r2SCAN+rVV10 run on monoclinic TlInO2(OH)2 (Pm, monoclinic) finished: magnetization M = 0.00 μB/atom
r2SCAN run on hexagonal Mn3SiB (P-6m2, hexagonal) finished: magnetization M = 0.00 μB/atom
r2SCAN run on Ti2Pt3Ag (Pbcm) finished: magnetization M = 0.00 μB/atom
r2SCAN run on CuAl2VN4 (I-42m) finished: magnetization M = 0.00 μB/atom
r2SCAN+rVV10 run on monoclinic Sc3Se5 (C2, monoclinic) finished: magnetization M = 0.00 μB/atom
r2SCAN run on hexagonal HfNbFe3Rh (P63mc, hexagonal) finished: magnetization M = 0.00 μB/atom
r2SCAN run on trigonal Nd2EuVSe6 (P-3m1, trigonal) (remark: 4f moments left out; the magnetic order is undecided) finished: magnetization M = 0.90 μB/atom
r2SCAN+rVV10 run on GeV2S7 (P-1) (remark: the magnetic order is undecided) finished: magnetization M = 0.00 μB/atom
r2SCAN+U+rVV10 run on TiTa3O6 (R-3) finished: magnetization M = 0.00 μB/atom
r2SCAN+rVV10 run on Na5Cd4ReO10 (C2/m) finished: magnetization M = 0.00 μB/atom
r2SCAN+rVV10 run on monoclinic Mo9O26Cl2 (Cm, monoclinic) finished: magnetization M = 0.00 μB/atom
r2SCAN run on orthorhombic MgB2O4 (C222, orthorhombic) finished: magnetization M = 0.00 μB/atom